DFT results

* CSi7 in Cm, +1.5% biaxial strain in the (001) plane: PBEsol average volume per atom 18 Å³ per atom
* trigonal HfTiSi₂C₄ in P3m1, #156, (0001) biaxial strain, ε = +3%: PBE a 3.354 angstrom, lattice parameter c 10.79 angstrom, ρ 5.219 g/cm^3, average nearest-neighbor distance ⟨d_NN⟩ 1.980 angstrom, shortest Si–neighbor distance in the first coordination shell 1.902 angstrom, maximum first-shell bond length around silicon 2.022 angstrom
* rutile tin dioxide, at 4 GPa: HSE06 computed band gap 2.9 eV; vs experiment: SnO2 (P42/mnm) at ambient pressure: band gap 3.6 eV (bulk)
* orthorhombic Ni₅AuZn₆ in Pmmm, #47, uniaxially strained by +0.5% along [100]: PBEsol average volume per atom 12 Å³ per atom
* trigonal TiTaWCo₉ in P3m1, #156: EAM (force field) single-crystal elastic constant C44 49.48 GPa, Poisson's ratio (Voigt–Reuss–Hill average) 0.366, polycrystalline longitudinal sound velocity 5.000 km s⁻¹, polycrystalline transverse sound velocity 2.296 km s⁻¹, Debye temperature from elastic constants 332.6 K
* hexagonal YGa₂ in P6/mmm, #191, uniaxially strained by -1.5% along [0001]: LAK average DOS within approximately ±0.2 eV of the Fermi level 0.380 states/eV per atom, average band velocity magnitude at E_F 6.856 10⁵ m/s, E_strain 2.231 meV per atom, σ (uniaxial, tension positive) -1.976 GPa
* galena (lead(II) sulfide) in Fm3̄m, #225: revPBE computed minimum direct band gap 0.222 eV; vs experiment: smallest direct gap 0.41 eV (rocksalt, 300 K)
* Ni2InBi in Pmn21, +2.4% uniaxial strain along [010]: PBEsol maximum first-shell bond length around nickel 2.904 angstrom, average transverse strain -0.867 %
* orthorhombic In₅NP₃As in Imm2, #44: PBE0 computed band gap 1.1 eV
* hexagonal PbMgSSe in P6₃mc, #186: r²SCAN harmonic mean of the directional hole effective masses 0.716 m_0
* Pb2InAsO6 in P4/mmm, on the lattice of Pb2InNbO6: LDA average DOS within approximately ±0.2 eV of the Fermi level 0.048 states/eV per atom
* orthorhombic germania in C222₁, #20, +2% biaxial strain in (001), no Poisson relaxation: PBE (remark: doubtful) harmonic mean of the directional hole effective masses 3.679 m_0
* cubic Ca₂AlBiO₆ in Fm3̄m, #225, at 6 GPa: PBE computed band gap 1.1 eV
* perovskite RbMnF3 in Pm-3m, +0.8% biaxial strain in the (001) plane: r²SCAN net spin moment 0.0 μB/atom
* rhombohedral ordered NiGe₀.₂₅Si₀.₇₅ in R3, #146, +3% biaxial strain in (101̄0), no Poisson relaxation: LDA computed band gap 0.0 eV
* monoclinic HfSi₅N₈ in Pm, #6: GFN1-xTB (tight binding) (remark: doubtful) electron band mass 6.49 m_0
* cubic Li₂Sr in Fd3̄m, #227: vdW-DF-cx lowest q = 0 optical phonon frequency ν_opt (minus sign if imaginary) 101.2 cm^-1
* Ta2V3MoC6 in P3m1, on the lattice of Ta2Nb3MoC6: PBEsol average DOS within approximately ±0.4 eV of the Fermi level 0.530 states/eV per atom
* Ta2Al3C4 in P63/mmc, at 7.5 GPa: r²SCAN a 3.253 angstrom, lattice parameter c 21.22 angstrom, ρ 8.387 g/cm^3, average nearest-neighbor distance ⟨d_NN⟩ 2.031 angstrom, shortest Ta–neighbor distance in the first coordination shell 2.190 angstrom, maximum first-shell bond length around tantalum 2.418 angstrom
* tetragonal ordered Sn₀.₅Ge₀.₅S in P4/nmm, #129: LDA (remark: without LO-TO splitting) highest-frequency Γ mode without LO–TO splitting 248 cm^-1
* Te in Pm-3m: PBEsol a 3.151 angstrom, ρ 6.770 g/cm^3, average nearest-neighbor distance ⟨d_NN⟩ 3.151 angstrom, shortest Te–neighbor distance in the first coordination shell 3.151 angstrom, maximum first-shell bond length around tellurium 3.151 angstrom; vs experiment: Te (P3121): density 6.232 g/cm³ (298 K)
* hexagonal Hf₃Al₃C₅ in P6₃/mmc, #194, (0001) biaxial strain, ε = +1%: PBE average volume per atom 12 Å³ per atom
* orthorhombic Na₂AuP in Cmcm, #63, uniaxially strained by +0.5% along [001]: PBE average volume per atom 22 Å³ per atom
* monoclinic ordered GeSe₀.₇₅Te₀.₂₅ in Pm, #6: r²SCAN+rVV10 average volume per atom 25 Å³ per atom
* orthorhombic PbSiCSn in Pmm2, #25, in the unit cell of GeSiCSn: rSCAN average DOS within approximately ±0.2 eV of the Fermi level 0.230 states/eV per atom, average band velocity magnitude at E_F 9.291 10⁵ m/s
* Ge3Si3N8 in P-6: HSE06@PBE computed band gap 4.5 eV
* cubic CsPbBr3 in Pm-3m, +1.5% biaxial strain in the (001) plane, other dimensions held: AM05 electron band mass 0.22 m_0
* rhombohedral Mg₂TiSiO₆ in R3, #146: PBE average volume per atom 10 Å³ per atom
* Ru3PtPdNi in Pmm2: PBEsol average volume per atom 13 Å³ per atom
* Ga3AlB2N6 in P-6m2: LDA electron band mass 0.82 m_0
* LiNiF4 in Cmmm: PBE average volume per atom 11 Å³ per atom
* MoCrC2 in P63/mmc: PBEsol average volume per atom 9 Å³ per atom